DFT results

- monoclinic In6P4SbAs (space group Cm): PBE+D3 (remark: doubtful: it includes the strain energy of another functional's geometry) ΔE_mix vs. Imm2 In3P2As and Imm2 In3P2Sb 3.344 meV per atom